| crystal | case | theory | remark | ¹⁷O quadrupolar coupling constant C_Q [MHz] |
|---|---|---|---|---|
| low-density a-InGaZnO₄ (ρ = 5.24 g/cm³) | O atom (bonded to 1 In, 1 Ga and 1 Zn at 1.81 to 2.04 Å), defect-free quenched configuration #5 | HSE06 on r2SCAN geometries | such values missed their lab check; a learned potential made the glass | 5.67 |